Hf₂VMo₃Si₃ (space group #38) by BLYP (remark: doubtful: it includes the strain energy of another functional's geometry) -> ΔE_mix vs. P6̄2m HfMoSi and P6̄2m VMoSi 21.62 meV atom⁻¹